Simulation summary

Compound	Space group	Case	Method	Remark	eQV_zz/h for ⁴³Ca [MHz]	∫(ρ↑ − ρ↓) dV over the atom's Voronoi cell [electrons]
monoclinic HfO2	P21/c	Ca_Hf–Li_i complex, charge 0, spin 1/2, about C1 symmetry, nucleus: Ca with 7 O at 2.21 to 2.41 Å and 1 Li at 2.34 Å, part of the defect, 2.36 Å from the atom with the most spin	DD-PBE0 on HSE06 geometries	this charge is never the stable one	-2.48	0.009